First-principles data

- (101) face of alpha-cristobalite SiO<sub>2</sub> carrying 4.9 hydroxyls per square nanometre as single silanols, C atom (in a molecule with no bond to the surface; bonded to H, 2 C and Hf; one of 5 alike) of intact adsorbed HfCp(NMe2)3, coverage 0.61 × 10¹⁴ cm⁻²: HSE06 ΔSCF on r2SCAN+rVV10 geometries (remark: its lab check passed, but had no case like this) C 1s XPS binding energy referred to the vacuum level of the surface before adsorption and calibrated to a single measured peak 290.40 eV